Computed values

orthorhombic NiCuAl2 intermetallic in Imm2, orthorhombic; PW91; near-Fermi-level density of states (DOS, window half-width ≈ 0.2 eV) 0.372 states/eV per atom; Fermi velocity averaged over the Fermi surface 6.850 10⁵ m/s
hexagonal ordered Cd0.5Mg0.5Pt2 in P-6, hexagonal; optB88-vdW; near-Fermi-level density of states (DOS, window half-width ≈ 0.2 eV) 0.460 states/eV per atom
cubic Li3Pb intermetallic in Fm-3m, cubic, in the Li3Ge lattice; WC; near-Fermi-level density of states (DOS, window half-width ≈ 0.2 eV) 0.260 states/eV per atom; Fermi velocity averaged over the Fermi surface 9.518 10⁵ m/s
NbP in P63/mmc, started as wurtzite; r²SCAN; near-Fermi-level density of states (DOS, window half-width ≈ 0.2 eV) 0.485 states/eV per atom
tetragonal strontium titanium niobium oxide (Sr2TiNbO6) in P4/mmm, tetragonal, (001)-plane biaxial strain: +3%, cell clamped out of plane; LDA; near-Fermi-level density of states (DOS, window half-width ≈ 0.2 eV) 0.230 states/eV per atom
Pb3Si7 in R3m; rVV10; near-Fermi-level density of states (DOS, window half-width ≈ 0.2 eV) 0.084 states/eV per atom
monoclinic NbCrS2Se2 in P2/m, monoclinic, +1.2% strain applied along the [010] axis; rev-vdW-DF2; near-Fermi-level density of states (DOS, window half-width ≈ 0.2 eV) 0.443 states/eV per atom; spin polarisation near the Fermi level 19.04 %; maximum local spin moment 2.430 Bohr magnetons; E(ε) − E(0) 0.931 meV per atom; uniaxial stress σ (positive in tension) 1.372 GPa
Cu3CTe in Pmmm; LDA; near-Fermi-level density of states (DOS, window half-width ≈ 0.2 eV) 0.595 states/eV per atom